Computed values

MACE-MPA-0 (machine-learned potential) run on Heusler Ni2MnSn (space group Fm-3m), +0.8% biaxial strain in the (111) plane finished: strain-induced change in total energy = 1.663 meV per atom, avg. in-plane stress (+ = tension) = 2.351 GPa
rigid-ion Morse (force field) run on Mn2CoO3 (space group Immm, #71), -0.8% biaxial strain in the (001) plane finished: strain-induced change in total energy = 1.159 meV per atom, avg. in-plane stress (+ = tension) = -2.242 GPa